We ran rev-vdW-DF2 on the reaction BH2OC(CH3)(CHC(CH3)(O))* → acac* + BH2* on Ir(211) (acac: acetylacetonate) (remark: the barrier may be far too high, as the path may not begin at the reactant's lowest pose; the saddle is mainly another motion than the bond's breaking; further bonds break past the saddle) and found that its B–O distance in the transition state, breaking bond is 1.60 Å, its transition-state imaginary-mode wavenumber with immobile slab atoms, sign dropped is 26 cm^-1, its net Bader charge on the adsorbate in the activated complex is -0.39 e and its zero-point energy correction to the forward activation energy is -0.10 eV. We ran rev-vdW-DF2 on the surface reaction BH$_{2}$OC(CF$_{3}$)(CHC(CF$_{3}$)(O))(ads) → hfac(ads) + BH$_{2}$(ads) on Ru(0001) (hfac: hexafluoroacetylacetonate) and found that its B–O distance in the transition state, breaking bond is 2.08 Å, its transition-state imaginary-mode wavenumber with immobile slab atoms, sign dropped is 30 cm^-1, its net Bader charge on the adsorbate in the activated complex is -1.41 e and its zero-point energy correction to the forward activation energy is -0.07 eV. When the reaction BOH* → OH* + B* on Mo(110) is calculated with rev-vdW-DF2, the B–O distance in the transition state, breaking bond is 2.00 Å, the transition-state imaginary-mode wavenumber with immobile slab atoms, sign dropped is 403 cm^-1, the net Bader charge on the adsorbate in the activated complex is -1.04 e and the zero-point energy correction to the forward activation energy is -0.04 eV.